Simulation summary

According to r2SCAN, CaH2P2O7 (C2/c) (at 300 K) has a median lifetime of heat-carrying phonons of 8.0 ps.
According to r2SCAN+rVV10, ZnSiO₃ (100) with an Ag₃Sn (100) overlayer has an interface dipole of 0.26 eV.
According to r2SCAN, BaTi₂O₅ (C2) has an rms displacement of Ba along the a axis at 298 K of 0.088 Å, an rms displacement of Ba along the b axis at 298 K of 0.071 Å, an rms thermal displacement of Ba atoms parallel to c at 298 K of 0.085 Å, an rms displacement of Ti along the a axis at 298 K of 0.062 Å, an rms displacement of Ti along the b axis at 298 K of 0.063 Å and an rms thermal displacement of Ti atoms parallel to c at 298 K of 0.072 Å.
According to r2SCAN, the 197Au Mössbauer spectrum of Ca₃PdAu₂Sn₃ (P-62m) has a ΔEQ(Au) of 3.43 mm/s, an Au-site Vzz of 32.3 ×10²¹ V/m² and an EFG asymmetry parameter η at the Au site of 0.00.
At the r2SCAN shifted to the HSE06 gap level, CsPuF3 (C2/m) shows a direct-transition absorption onset at α = 10 × 10⁴ cm⁻¹ of 1.25 eV.
According to r2SCAN with spin–orbit coupling, Fe2MnGa (P4/mmm) has a magnetocrystalline anisotropy K of -0.71 MJ/m³ and a MAE of -0.075 meV per magnetic atom.
According to r2SCAN, CoPt₅ (C2/m) has an average QTAIM atomic volume of Pt of 15.8 Å^3.
At the r2SCAN level, Er₃Au₃Sb₄ (I-43d) (at T = 300 K) shows a Wigner coherence term as a percentage of total κL of 9.
At the r2SCAN with spin–orbit coupling level, TeSe₂O₆ (P2₁/c) shows a Seebeck coefficient at zero doping and T = 900 K of 209 uV/K.
At the r2SCAN with spin–orbit coupling level, FeRh₄ZnAl₂ (P4/mmm) shows a magnetocrystalline anisotropy K of 0.13 MJ/m³.
At the HSE06 with spin–orbit coupling level, HgCdSe₂ (P3m1) shows an intrinsic a-axis thermopower at room temperature of -662 uV/K, an intrinsic a-axis thermopower at 600 K of -334 uV/K, an intrinsic a-axis thermopower at 900 K of -224 uV/K, a Seebeck tensor component Scc at room temperature without doping of -734 uV/K, a Seebeck tensor component Scc at 600 K without doping of -362 uV/K and a Seebeck tensor component Scc at 900 K without doping of -247 uV/K.
According to r2SCAN, UTaB₄ (P6/mmm) has a lowest of the three principal unscreened plasma energies of 2.48 eV, a lowest volume plasmon energy Ep of 20.85 eV and a hyperbolic bandwidth of 0.00 eV.
According to r2SCAN+rVV10 with HSE06 band edges, P4/mmm TiAlN2(001) [rock salt (100)] on I4mm Pb2ZrTiO6(110) [perovskite (100)] (remark: this method failed a lab check: a barrier's change between two metals on one substrate) has an n-type Schottky barrier of 0.30 eV.
According to r2SCAN with spin–orbit coupling, Co₂FeGe (P4/mmm) has a magnetocrystalline anisotropy K of -0.70 MJ/m³.
At the r2SCAN with spin–orbit coupling level, holes in Sr3SiO (Pnma) (remark: The undoped crystal's own electrons and holes change the coefficient by 10 μV/K or more up to 10¹⁸ per cm³ at 600 K and up to 10¹⁹ at 900 K, and the second set's often at heavier doping and lower temperature too. Those values hang on the gap, and on giving electrons and holes the same relaxation time. r2SCAN usually makes a gap too narrow. HSE06 gives these bands a gap of 0.71 eV) shows a thermopower S with 1e+21 carriers/cm³ at 900 K of 79 uV/K.
According to r2SCAN, BaCaGa (C2/m) has a magnetic moment of 0.0 μB per atom.